crystal  system  functional  net spin on all the Cu atoms [electrons]  net spin on all the Ga atoms [electrons]  net spin on all the O atoms [electrons]  net spin on all the Zn atoms [electrons]
ZnO  copper-gallium pair (CuZn–GaZn), charge +1, spin 1/2, about C1 symmetry  HSE06  0.79  0.00  0.20  0.01